Simulation summary

MACE-MPA-0+D3(BJ) (machine-learned potential) predicts that CsMg3ZnPAs2 in Pmm2 (-0.5% biaxial strain in the (010) plane) has an energy relative to the unstrained structure of 0.227 meV/atom and a half-trace of the in-plane stress tensor (compression negative) of -0.309 GPa.

PET-OMat-S (machine-learned potential) gives ordered Mg$_{0.5}$Hg$_{0.25}$Zn$_{0.25}$S in Cm (ε$_{biax}$ = +3% in the (010) plane) an energy relative to the unstrained structure of 12.40 meV/atom and a half-trace of the in-plane stress tensor (compression negative) of 2.841 GPa.

PET-OMat-S (machine-learned potential) gives BaCuZn2 in Cmcm (+1.5% uniaxial strain along [100]) an energy relative to the unstrained structure of 0.723 meV/atom and a uniaxial stress (tension positive) of 0.669 GPa.

r²SCAN predicts that ordered Pb$_2$SnS$_{1.5}$Se$_{1.5}$ in Cm (-1.5% (100) biaxial strain, out-of-plane dimension fixed) has an energy relative to the unstrained structure of 3.336 meV/atom and a half-trace of the in-plane stress tensor (compression negative) of -1.272 GPa.

rVV10 predicts that C$_3$H$_9$ClSi in P2$_1$/m (sheared by +1.8% between the [001] and [010] axes) has an energy relative to the unstrained structure of 0.038 meV/atom and a shear stress component of 0.066 GPa.

GFN1-xTB (tight binding) gives Pd$_7$Ta in I4/mmm (+3% (110) biaxial strain, out-of-plane dimension fixed) an energy relative to the unstrained structure of 28.96 meV/atom and a half-trace of the in-plane stress tensor (compression negative) of 9.212 GPa.

GGA-PBEsol predicts that CClLaN$_2$ in P2$_1$/m (-3.6% (001) biaxial strain, out-of-plane dimension fixed) has an energy relative to the unstrained structure of 35.07 meV/atom and a half-trace of the in-plane stress tensor (compression negative) of -10.73 GPa.

LDA predicts that LiNbO3-type ZnGeO3 in R3c (-0.8% biaxial strain in the (11-20) plane) has an energy relative to the unstrained structure of 1.416 meV/atom and a half-trace of the in-plane stress tensor (compression negative) of -3.063 GPa.

GGA-PBEsol predicts that AgAlCu$_2$ in Pm (uniaxially strained by +2.4% along [010]) (remark: doubtful) has an energy relative to the unstrained structure of 1.619 meV/atom.

r²SCAN gives Co$_4$Si$_3$Zn in R3 (ε$_{biax}$ = -1.6% in the (0001) plane) (remark: doubtful) an energy relative to the unstrained structure of 7.892 meV/atom.

rev-vdW-DF2 gives ZrTa2SnSe8 in P2/m (+2% uniaxial strain along [010]) an energy relative to the unstrained structure of 2.438 meV/atom and a uniaxial stress (tension positive) of 1.652 GPa.

PET-OMat-S (machine-learned potential) gives M-type LuTaO4 in C2/c (+1% biaxial strain in the (001) plane) an energy relative to the unstrained structure of 1.752 meV/atom and a half-trace of the in-plane stress tensor (compression negative) of 2.312 GPa.

r²SCAN predicts that HgPb$_4$Te$_5$ in I4/mmm (ε$_{biax}$ = +1% in the (001) plane) has an energy relative to the unstrained structure of 2.014 meV/atom and a half-trace of the in-plane stress tensor (compression negative) of 0.965 GPa.

GGA-PBEsol predicts that ordered Ga$_{0.5}$Al$_{0.5}$Sb$_{0.625}$As$_{0.375}$ in P3m1 (ε$_{biax}$ = -2.25% in the (11$\bar{2}$0) plane) has an energy relative to the unstrained structure of 10.16 meV/atom and a half-trace of the in-plane stress tensor (compression negative) of -2.707 GPa.

PET-MAD-S 1.6 (machine-learned potential) gives Mo$_5$NbW$_4$ in P4/mmm (uniaxially strained by +2% along [001]) an energy relative to the unstrained structure of 5.086 meV/atom and a uniaxial stress (tension positive) of 5.229 GPa.

r²SCAN gives ordered Cu$_2$CdSn$_{0.5}$Si$_{0.5}$SSe$_3$ in Cm (uniaxially strained by +2% along [001]) an energy relative to the unstrained structure of 1.835 meV/atom and a uniaxial stress (tension positive) of 1.327 GPa.

GGA-PBEsol predicts that S$_2$Se$_2$SnZr in Cm (ε$_{biax}$ = -3% in the (010) plane) has an energy relative to the unstrained structure of 10.80 meV/atom and a half-trace of the in-plane stress tensor (compression negative) of -2.272 GPa.

r²SCAN predicts that HfO2 in Pbcn (-0.75% uniaxial strain along [001]) has an energy relative to the unstrained structure of 0.547 meV/atom and a uniaxial stress (tension positive) of -1.753 GPa.

GGA-PBEsol predicts that La2Pt3ZnSn4 in P-4m2 (+1.5% biaxial strain in the (001) plane) (remark: doubtful) has an energy relative to the unstrained structure of 2.983 meV/atom.

PET-MAD-S 1.6 (machine-learned potential) gives magnesium fluorotitanate in P$\bar{3}$1c (uniaxially strained by -3% along [0001]) an energy relative to the unstrained structure of 3.416 meV/atom and a uniaxial stress (tension positive) of -2.965 GPa.

PET-OMat-S (machine-learned potential) gives ordered Ba$_{0.5}$Sr$_{0.5}$RuO$_3$ in Imm2 (uniaxially strained by -0.75% along [001]) an energy relative to the unstrained structure of 0.443 meV/atom and a uniaxial stress (tension positive) of -1.460 GPa.

GFN1-xTB (tight binding) gives AlAs$_5$Ga$_6$N$_2$ in Cm (uniaxially strained by -3.6% along [010]) an energy relative to the unstrained structure of 8.534 meV/atom and a uniaxial stress (tension positive) of -3.920 GPa.

r²SCAN gives TaW5Mo4 in P4/mmm (+3% biaxial strain in the (001) plane) an energy relative to the unstrained structure of 44.48 meV/atom and a half-trace of the in-plane stress tensor (compression negative) of 14.51 GPa.

BEEF-vdW predicts that Cu$_2$HfTe$_3$ in C2/m (uniaxially strained by -2.4% along [100]) has an energy relative to the unstrained structure of 3.479 meV/atom and a uniaxial stress (tension positive) of -1.796 GPa.

r²SCAN predicts that CaIrO3-type magnesium metagermanate (ε$_{biax}$ = +1% in the (001) plane) has an energy relative to the unstrained structure of 2.192 meV/atom and a half-trace of the in-plane stress tensor (compression negative) of 4.302 GPa.

GGA-PBEsol predicts that Ba$_2$LaNbO$_6$ in C2/m (uniaxially strained by -3% along [010]) has an energy relative to the unstrained structure of 6.653 meV/atom and a uniaxial stress (tension positive) of -4.387 GPa.

GGA-PBEsol predicts that Ga$_7$N$_2$P$_5$ in I$\bar{4}$m2 (+2.25% uniaxial deformation along [001], cell otherwise fixed) has an energy relative to the unstrained structure of 3.897 meV/atom and a uniaxial stress (tension positive) of 3.257 GPa.

OFR2 gives CoNiP in P4/nmm (+3% biaxial strain in the (100) plane, other dimensions held) an energy relative to the unstrained structure of 28.76 meV/atom and a half-trace of the in-plane stress tensor (compression negative) of 14.13 GPa.

OFR2 predicts that ordered In$_{0.25}$Al$_{0.75}$P in Amm2 (ε$_{biax}$ = -2% in the (100) plane) has an energy relative to the unstrained structure of 8.679 meV/atom and a half-trace of the in-plane stress tensor (compression negative) of -3.343 GPa.

r²SCAN+D3(BJ) predicts that ordered Hf$_{0.75}$Zr$_{0.25}$S$_{1.25}$Te$_{0.75}$ in P3m1 (+2.4% (0001) biaxial strain, out-of-plane dimension fixed) has an energy relative to the unstrained structure of 10.48 meV/atom and a half-trace of the in-plane stress tensor (compression negative) of 2.831 GPa.

r²SCAN predicts that Mn2Co21B6 in Fm-3m (-1.5% biaxial strain in the (001) plane) (remark: doubtful) has an energy relative to the unstrained structure of 1.568 meV/atom and a half-trace of the in-plane stress tensor (compression negative) of -4.848 GPa.

HSEsol predicts that C$_6$Si$_3$Ta$_2$Ti in P3m1 (ε$_{biax}$ = +2% in the (11$\bar{2}$0) plane) has an energy relative to the unstrained structure of 12.62 meV/atom and a half-trace of the in-plane stress tensor (compression negative) of 8.626 GPa.